Computed values

MACE-MPA-0 (machine-learned potential) predicts that MgCo2Zn3Si2 (P3m1) has a mean atomic volume of 13.8 Å^3/atom.